Simulation summary

## Ca3Mg8Rh4 (Fm-3m, no. 225)
DFT-r2SCAN results
formation energy: -0.37 eV/atom

## GaAsO4 (P2/c)
r2SCAN+rVV10 results
density: 6.23 g/cm³
energy above competing phases: 11 meV/atom
cohesive energy: 4.61 eV/atom
lab value: GaAsO4 (hexagonal, P3121): density = 4.2 g/cm³

## MgMo2O7 (Pa-3, no. 205)
DFT-r2SCAN results
energy above competing phases: 18 meV/atom

## Fe2Co2GaTe (P-6, no. 174)
DFT-r2SCAN results
largest atomic moment: 2.88 μB
magnetisation: 1.08 T
size of the spin polarisation at Fermi level: 41 %
lead of parallel spins over the best other order: 32.8 meV per magnetic atom

## KLa4Te5 (R-3m, no. 166)
r2SCAN+rVV10 results
formation energy: -1.80 eV/atom

## Rb2MgSnO4 (I-4, no. 82)
DFT-r2SCAN results
magnetic moment: 0.00 μB/atom

## Lu2AgZn (Fm-3m, no. 225)
DFT-r2SCAN results
density: 10.10 g/cm³
energy above competing phases: 11 meV/atom
cohesive energy: 3.59 eV/atom
states at Fermi level: 0.58 per eV per atom

## KNiCu5AlAs2 (R3m)
DFT-r2SCAN results
shear modulus: 28 GPa
Young's modulus: 76 GPa

## Ti2CN (001) surface (P4/nmm, no. 129)
DFT-r2SCAN results
surface energy: 1.24 J/m2

## BaIr2Ge2 (001) surface (I4/mmm, no. 139)
r2SCAN+rVV10 results
work function: 1.55 eV

## Ti2BC (Cmcm, no. 63)
DFT-r2SCAN results
formation energy: -0.95 eV/atom

## LuV6S8 (P-3m1, no. 164)
DFT-r2SCAN results
remark: the magnetic order is undecided
largest atomic moment: 2.23 μB
magnetisation: 0.22 T
lead of parallel spins over the best other order: -169 meV per magnetic atom

## Ni2B (211) surface (I4/mcm, no. 140), slab: large
DFT-r2SCAN results
adsorption energy of N by r2SCAN: -0.63 eV
adsorption energy of O by r2SCAN: -0.65 eV
adsorption energy of N less that of O by r2SCAN: 0.02 eV

## MnCoNiGe (F-43m, no. 216), neutral cobalt vacancy defect
DFT-r2SCAN results
change of the net moment by a vacancy: -2.48 μB

## Li3ZrNbTe2O12 (P1, no. 1)
r2SCANh results
magnetic moment: 0.00 μB/atom

## scheelite-type HfSiO4
G0W0 with spin-orbit coupling results
calculated band gap: 7.53 eV
lab value: HfSiO4 (amorphous): band gap = 6.0 eV

## ScCo2As (Fm-3m, no. 225)
DFT-r2SCAN results
largest atomic moment: 1.24 μB
magnetisation: 0.45 T
size of the spin polarisation at Fermi level: 100 %
lead of parallel spins over the best other order: 159 meV per magnetic atom

## Tl2OsO5 (P63/m, no. 176)
DFT-PBEsol results
magnetic moment: 0.00 μB/atom

## cotunnite-type SnCl2
DFT-HSE06 results
calculated least direct gap: 4.16 eV
lab value: band gap = 3.9 eV

## CdGaF5 (C2/c, no. 15)
HSEsol results
volume: 13.4 Å³/atom

## Li3Tl3Cu2In2S10 (C2, no. 5)
DFT-r2SCAN results
volume: 22.7 Å³/atom

## HfPtGe (Pnma, no. 62)
DFT-r2SCAN results
density: 14.71 g/cm³
cohesive energy: 6.27 eV/atom
states at Fermi level: 0.051 per eV per atom

## Ra3GaN3 (Pnma), neutral N vacancy
DFT-r2SCAN results
remark: unsure
change of the net moment by a vacancy: 0.00 μB

## WMnFeAl (F-43m, no. 216)
DFT-HSE06 results
calculated least direct gap: 0.55 eV
calculated band gap with spin-orbit coupling: 0.15 eV